MnPdGe2 (P31m) by DFT-r2SCAN -> volume 17 Å³/atom
MnFe3F10 (P2/c) by r2SCAN+U -> computed band gap 1.1 eV
CaLa3Mg5 (P4/nmm) by DFT-r2SCAN (remark: the magnetic order is undecided) -> net moment 0.0 μB/atom
GaCrGeS5 (Cmc2_1) by r2SCAN+rVV10 -> energy of formation -0.7 eV/atom
Mn8InGa (I4/mmm) by DFT-r2SCAN -> density 6.74 g/cm³, energy above competing phases 15 meV/atom, cohesive energy 3.17 eV/atom, states at Fermi level 0.60 per eV per atom
SrLa3SbSe4 (R3) by DFT-r2SCAN -> computed band gap 1.3 eV
NaAgFe2S4 (Pc) by DFT-HSE06 -> computed band gap 2.1 eV
SnIr2O6 (Cmmm) by r2SCAN+rVV10 -> net moment 0.0 μB/atom
Mg3RuO5 (Cmme) by DFT-r2SCAN -> computed band gap 0.5 eV
HfTi10MnB24 (Cmmm) by DFT-r2SCAN -> bulk modulus 251 GPa
Li2MgSiTe4 (C2/m) by r2SCAN+rVV10 -> volume 29 Å³/atom
V3Cr2GaSn2(110) surface (I4/m) by DFT-r2SCAN -> work function 4.2 eV
YZrIrO6 (Pca2_1) by DFT-r2SCAN -> computed band gap 0.4 eV
AlNbO3 (C2/m) by DFT-r2SCAN -> density 5.39 g/cm³, energy above competing phases 89 meV/atom, cohesive energy 6.57 eV/atom
MnCo3 (Immm), (001) surface, another cut by DFT-r2SCAN -> surface energy 2.5 J/m2
MnFe5B3 (Cmcm) by DFT-r2SCAN -> largest atomic moment 2.81 μB, magnetisation 1.98 T, size of the spin polarisation at Fermi level 32 %, lead of parallel spins over the best other order 19 meV per magnetic atom
Hf12Re3Ir49 (I4/mmm) by DFT-r2SCAN -> bulk modulus 319 GPa
Zn4SbSe2I (I-42m) by r2SCANh -> computed band gap 1.7 eV
InI (Cmcm) by HSEsol -> computed least direct gap 1.48 eV, density 5.69 g/cm³, energy above competing phases -56 meV/atom; vs lab value: density 5.32 g/cm³ (orthorhombic, 298 K)
Ge2N (P2_1/c) by DFT-r2SCAN -> density 5.17 g/cm³, energy above competing phases 86 meV/atom, cohesive energy 4.19 eV/atom
ZnRh2SiS6 (Imm2) by r2SCAN+rVV10 -> volume 18 Å³/atom
NbSe3 (P21/m), (10-1) surface by r2SCAN+rVV10 -> surface energy 0.2 J/m2
BaGeO2 (Pbcm) by DFT-r2SCAN -> volume 19 Å³/atom
MnInAlSe4 (I-4) by r2SCAN+rVV10 -> net moment 0.0 μB/atom
Na3BaCrW2ReO12 (P2/c) by r2SCAN+U -> volume 12 Å³/atom
Ba2HfReN5 (P4/nmm) by DFT-r2SCAN -> density 7.41 g/cm³, energy above competing phases 113 meV/atom, cohesive energy 5.66 eV/atom
SrW2O7 (P-1) by DFT-r2SCAN -> computed band gap 2.6 eV
LiCdBi (Pnma) by r2SCAN+D4 -> shear modulus 17 GPa, Young's modulus 42 GPa
MoP2S2(10-19) surface (P6_3/mmc) by r2SCAN+rVV10 (remark: may be polar) -> surface energy 1.2 J/m2
Rb3MnGa2O6(OH)4 (P2) by DFT-r2SCAN -> net moment 0.0 μB/atom
Co4Rh5Pt (Amm2) by DFT-r2SCAN -> net moment 1.3 μB/atom
Os2HfSi (Fm-3m) by DFT-r2SCAN -> bulk modulus 273 GPa